DFT results

Crystal  Space group  Theory  Remark  ΔEf [eV atom⁻¹]
LiBSe₂  No. 8  LAK  doubtful: it includes the strain energy of another functional's geometry  -0.45